Calculated properties

formula, space group, case, method, remark, result
(101) face of α-cristobalite (SiO2) bearing 4.9 single silanols (≡Si–OH) per square nanometre, -, "reaction Zn-O-H* + GaMe3 → Zn-O-GaMe2* + CH4 (next cycle's ligand exchange; following O-H* + ZnMe2 → O-ZnMe* + CH4 and then O-ZnMe* + H2O → O-Zn(OH)* + CH4; the grafted Zn is bonded to one O and one OH of the surface), cell area 1.63 nm²", HSE06-D3(BJ)//r2SCAN+rVV10, -, energy of the slab's lowest unoccupied state relative to the vacuum level after reaction and removal of any gas-phase product -1.46 eV
gaseous GeF(dmamp), -, name: (1-dimethylamino-2-methyl-2-propoxo)fluorogermanium, binary-encounter-Bethe (BEB) theory on G0W0 levels//ωB97X-D3(BJ), not checked against measurements, "σ_ion (total, electron impact, 70 eV) 25.2 Å²; σ_ion (total, electron impact, 100 eV) 24.8 Å²; σ_ion (total, electron impact, 200 eV) 20.1 Å²; σ_ion (total, electron impact, 500 eV) 12.0 Å²; σ_ion (total, electron impact, 1000 eV) 7.28 Å²"
"Si(111)-(2×2) with adatoms and rest atoms, originally bare, with an adsorbed HCl density of 3.9 nm⁻²", -, "removal of one surface atom as SiCl(g), 1.53 nm² supercell", RPBE//r2SCAN+rVV10, "not checked against measurements; a rebuilt layer, which a real surface needn't reach; an upper bound", "E_rem, lowest value among the sites found, any ligands sourced from the surface 5.04 eV"
gas-phase protolysis PtH(CH3)2Cp + H2 → PtH2(CH3)Cp + CH4, -, -, transition-state theory with Eckart tunneling on CCSD(T)//ωB97X-D3(BJ), "the same calculation in ωB97M-V missed its lab check on rates; part of the path wasn't followed, so the barrier may be higher; its basis overbinds saddles with such heavy atoms, so the barrier is probably too low", decadic logarithm of the reaction rate constant in cm³ per molecule per second at 100 °C in the high-pressure limit -39.0; decadic logarithm of the reaction rate constant in cm³ per molecule per second at 200 °C in the high-pressure limit -33.3; decadic logarithm of the reaction rate constant in cm³ per molecule per second at 300 °C in the high-pressure limit -29.6; decadic logarithm of the reaction rate constant in cm³ per molecule per second at 400 °C in the high-pressure limit -27.0
a single Sn adatom at an A step (with a square microfacet) of Ti(0001), -, -, transition-state theory on r2SCAN+rVV10 with PBEsol's prefactor, this method missed its lab check on barriers, "hopping rate per path along the step edge, at its foot, at 25 °C 1.3e+08 s⁻¹; hopping rate per path along the step edge, at its foot, at 100 °C 8.6e+08 s⁻¹; hopping rate per path along the step edge, at its foot, at 250 °C 7.5e+09 s⁻¹; hopping rate per path along the step edge, at its foot, at 400 °C 2.5e+10 s⁻¹"
hafnon (HfSiO4), -, "complex of H in an interstitial position and a P-on-Si substitution, charge -1, spin 1/2, about C1 symmetry, nucleus: O with 1 Si at 1.63 Å and 2 Hf at 2.12 to 2.27 Å, 3.17 Å from the atom with the most spin", PBEsol on HSE06 geometries, this charge is never the stable one, Fermi contact hyperfine coupling a_iso of ¹⁷O -19.7 MHz; anisotropic ¹⁷O hyperfine coupling constant b (A∥ = a + 2b) -3.00 MHz; N↑ − N↓ in the atom's Voronoi cell 0.030 electrons
IrAl, Pm-3m, "Re diffusion via vacancies, substituting for Al, as a complex with a vacant Al site", optB86b-vdW on r2SCAN geometries, the same calculation in r2SCAN missed its lab check; an upper bound, activation energy for diffusion with a frozen-in vacancy concentration 2.27 eV
AsGaIn≡As• centre near the interface of Al2O3 on As-terminated In0.5Ga0.5As(001), -, "1.4 Å into the In0.5Ga0.5As from interface 2, the lower As-terminated (001) face of In0.5Ga0.5As against Al2O3, total charge 0, reaction: among the atoms of As-Cl + H2O, a step that breaks As-Cl, Al-O, Al-O and O-H and forms As-O, O-H, O-Al, Al-Cl and Al-O", r2SCAN meta-GGA, "one path at one site in one model; a more direct path may be much lower; an end point may not be fully relaxed; the climb out of an intermediate well exceeds this barrier; more than one step, with one saddle converged; not checked against measurements", reverse barrier 0.44 eV
free-standing 2H-MoSe2 monolayer with Bi at the Mo site, -, -, rev-vdW-DF2, "a lower bound, as the guest's own compounds aren't counted; not checked against measurements", "defect formation energy in the neutral charge state, Mo-rich limit, elemental solid Bi reference 5.00 eV; defect formation energy in the neutral charge state, Se-rich limit, elemental solid Bi reference 3.15 eV"
gaseous SiF(NHMe), -, name: fluoro(methylamido)silicon, binary-encounter-Bethe (BEB) theory on G0W0 levels//ωB97X-D3(BJ), not checked against measurements, electron impact energy at maximum σ_ion 78 eV
β-Ga2O3, C2/m, "complex of a Sn-on-Ga substitution and a C-on-O substitution, charge 0, spin 1/2, on the Ga site with 6 O at a mean 2.00 Å and the O site with 3 Ga at a mean 1.87 Å, about Cs symmetry, nucleus: O with 3 Ga at 1.84 to 1.97 Å, 2.95 Å from the atom with the most spin", PBEsol on HSE06 geometries, this charge is never the stable one, Fermi contact hyperfine coupling a_iso of ¹⁷O -13.6 MHz; anisotropic ¹⁷O hyperfine coupling constant b (A∥ = a + 2b) -5.82 MHz; nuclear quadrupole coupling constant of ¹⁷O 6.37 MHz; N↑ − N↓ in the atom's Voronoi cell 0.041 electrons
monoclinic ZrO2, P21/c, "Mg on Zr's site next to interstitial H, charge 0, spin 1/2, about C1 symmetry, nucleus: Zr with 7 O at 2.08 to 2.19 Å, 2.08 Å from the atom with the most spin", DD-PBE0 on HSE06 geometries, this charge is never the stable one, CQ(⁹¹Zr) -36.8 MHz; N↑ − N↓ in the atom's Voronoi cell -0.019 electrons
monoclinic HfO2, P2_1/c, "complex of a missing O atom and a Ba-on-Hf substitution, O site surrounded by 3 Hf atoms averaging 2.08 Å away, m_tot(q = 0) = 0 μB, m_tot(q = -1) = 1 μB", DD-r2SCAN, -, configuration-coordinate difference ΔQ between the q = 0 and q = -1 equilibrium geometries 4.23 amu^½ Å; maximum atomic displacement between charge states 0 and -1 0.40 angstrom
BeSe, F-43m, "in tension along [100], other stresses relaxed", RPBE, -, true stress at 15% elongation 15.1 GPa; true stress at 17.5% elongation 17.4 GPa; true stress at 20% elongation 19.6 GPa; true stress at 22.5% elongation 21.6 GPa; true stress at 25% elongation 23.5 GPa; true stress at 27.5% elongation 25.2 GPa
Ir(CH2CHCHCH2)Cp adsorbed on Ir(111) precovered with 5.6 CO per nm², -, supercell area of 1.61 nm², r2SCAN+rVV10//rev-vdW-DF2, the same calculation in rev-vdW-DF2 missed its lab check on clean surfaces, formation energy (against Ir(CH2CHCHCH2)Cp(g)) -1.30 eV; ΔΔE_ads vs. clean surface (positive = weaker binding) 0.04 eV
amorphous In-Ga-Zn-O (In:Ga:Zn = 3:1:1), -, "O atom (bonded to 2 In and 1 Ga; to 3 In and 1 Ga without the defect; 3.05 Å from the defect) at an O vacancy holding one H (charge +1; as H on metal; the missing O was bonded to 1 In and 2 Ga; nearest metals Ga at 1.9 Å, Ga at 2.2 Å, In at 2.8 Å, In at 3.4 Å and In at 3.5 Å)", r2SCAN meta-GGA, "not checked against measurements; a learned potential made the glass; without the cell's charged background, about 0.2 eV higher per unit of positive charge; with the core hole its sign may differ", "initial-state O 1s core-level binding energy shift relative to the O average in the defect-free film -0.10 eV; O 1s binding energy shift in the initial-state approximation, relative to the same atom without the defect 0.17 eV"